First-principles data

According to HSE06+SOC, the In₀.₆₂₅Al₀.₃₇₅As₀.₄₃₇₅Sb₀.₅₆₂₅/Ga₀.₁₈₇₅In₀.₈₁₂₅As heterojunction, pseudomorphic on GaSb(001) has a conduction band offset (Ga0.1875In0.8125As relative to In0.625Al0.375As0.4375Sb0.5625) of -0.746 eV, a valence band offset (In0.625Al0.375As0.4375Sb0.5625 relative to Ga0.1875In0.8125As) of 0.230 eV, a computed band gap Eg of In₀.₆₂₅Al₀.₃₇₅As₀.₄₃₇₅Sb₀.₅₆₂₅ of 0.737 eV and a computed band gap Eg of Ga0.1875In0.8125As of 0.221 eV. According to r²SCAN+rVV10, Imm2 Cu2SnTe3(010) on I-42d CuAlS2(110) (remark: this method failed a lab check: work of separation) has a work of interfacial separation of 0.35 J m-2. At the HSE06 level, B in place of Si at the interface of CoSi(001) on Si(001) (1.35×10¹⁴ per cm²) (remark: an idealized interface; the same calculation in r2SCAN failed its lab check) shows a Schottky barrier height change for electrons relative to the clean interface of 0.24 eV. At the r²SCAN level, amorphous Hf0.8Zr0.2O1.45N0.36 on Si (remark: a learned potential made the glass; this method failed its lab check) shows an insulator density of 8.657 g cm⁻³ and a relative permittivity of the insulating film at optical frequencies of 4.859. According to HSE06+SOC, the InAs/In₀.₁₈₇₅Al₀.₈₁₂₅P₀.₂₅Sb₀.₇₅ heterojunction, pseudomorphic on InAs(001) has a conduction band offset (In₀.₁₈₇₅Al₀.₈₁₂₅P₀.₂₅Sb₀.₇₅ relative to InAs) of 1.159 eV, a valence band offset (InAs relative to In₀.₁₈₇₅Al₀.₈₁₂₅P₀.₂₅Sb₀.₇₅) of -0.143 eV, a computed band gap Eg of InAs of 0.300 eV and a computed band gap Eg of In₀.₁₈₇₅Al₀.₈₁₂₅P₀.₂₅Sb₀.₇₅ of 1.315 eV. According to a dielectric-dependent hybrid+SOC, the β-Ga₀.₇₅Al₁.₂₅O₃/β-Ga₀.₅Al₁.₅O₃ heterojunction, pseudomorphic on β-Al₀.₂₅Ga₁.₇₅O₃(010) (remark: this method failed a lab check: barrier for holes) has a valence band offset (β-Ga0.75Al1.25O3 relative to β-Ga0.5Al1.5O3) of 0.078 eV. According to r²SCAN+rVV10, a P4₂/mnm MgF₂ (101)/Fm3̄m Ir (111) stack (remark: an idealized interface; this method failed its lab check) has a clamped-ion interfacial 1/C of 0.1 m²/F and a frozen-ion interfacial contribution to the equivalent oxide thickness of 0.0 Å. At the r²SCAN+rVV10 with HSE06 band edges level, R3m GeTe (112̄0) covered by I4/mcm Ta₂Ni (110) (remark: this method failed a lab check: a barrier's change between two metals on one substrate) shows an electron injection barrier of 0.82 eV. According to r²SCAN+rVV10 with HSE06 band edges, P3̄m1 Ag₂BaS₂ (0001) grown on C2/c LuNbO₄ (010) has a valence band offset (Ag₂BaS₂ relative to LuNbO₄) of 3.38 eV and a conduction band offset (Ag₂BaS₂ relative to LuNbO₄) of 0.16 eV. At the r²SCAN with HSE06 band edges level, the InP (001)/TaCr₂ interface (remark: this method failed its lab check) shows an electron injection barrier of 0.51 eV and a hole injection barrier of 0.83 eV. At the r²SCAN+rVV10 level, an I4̄2d CuGaTe₂ (110)/R3̄m RbHoS₂ (101̄4) stack shows a work of interfacial separation of 0.45 J m-2, a shortest film–substrate distance of 2.25 Å and an interface dipole barrier of 1.24 eV. At the r²SCAN with hybrid band edges level, the amorphous Lu₂Si₂O₇–4H-SiC interface (remark: a learned potential made the glass) shows a valence band offset (4H-SiC relative to Lu₂Si₂O₇) of 2.694 eV.